Calculated properties

When Ti(Hf) in hafnia (Pca2_1) (spin state with total moment 1 μB for defect charge -1 and 2 μB for defect charge -2) is calculated with r2SCAN + one-dimensional multiphonon theory with HSE06 coupling (remark: such values missed their lab check badly, and real capture can be far faster), the electron capture cross section by direct multiphonon emission at 300 K for the defect in charge state -1 is 3.8e-17 cm².
We ran optB88-vdW//r2SCAN+rVV10 on H2O adsorbed on a full inhibitor layer of butylphosphonic acid (bound by BuPO3H2 → PC4H10O3* + ½ H2; 5.9 per nm²) on pristine Mo(110) (1.54 nm² periodic slab model) (remark: r2SCAN+rVV10 missed its lab check on layers' densities and losses; includes a rearrangement of the surface) and found that its E_ads of the molecule (negative = bound) is -0.13 eV.
We ran B2GP-PLYP-D3(BJ)//ωB97X-D3(BJ) on the vapor-phase elimination of atomic Cl from SbO2Cl to give SbO2 (remark: not checked against measurements) and found that its bond dissociation energy D_0 is 2.60 eV.
We ran HSE06 ΔSCF on r2SCAN+rVV10 geometries on a Ru atom (in H3N2Ru; bonded to 2 N, and to 2 O of the surface) of the adsorbed product of the step O-Ru(C5H5)* + N2H4 → O-Ru(NHNH2)* + CpH (earlier: RuCp2 binds at O-H and loses Cp as CpH) on α-cristobalite SiO2(101) with 4.9 single silanols per nm² (coverage 0.61 per nm²) (remark: its lab check passed, but had no case like this; its calibration, in a metal, may not carry over; the product may have lower forms; about the mean of a spin-split line; less sure for a transition metal in a compound) and found that its EB(Ru 3d5/2) (adsorbate-free surface E_vac = 0, calibrated to one experimental line) is 287.24 eV.